Crystal & Symmetry & Functional & Result \\
\hline
CoZnGa2 & P42/mnm & HSE06 & calculated VBM–CBM gap 0.00 eV \\
Ca3Ti5O12 & R-3c & PBEsol+U, on the structure from r²SCAN+U, of the electrons alone, at long wavelengths & Δn 0.017; index of refraction 2.084 \\
Rh8Nb & I4/mmm, #139 & r²SCAN+rVV10 & B0 283 GPa \\
Ca3SbBO3 & P63/mmc & r²SCAN+rVV10 & B0 69 GPa \\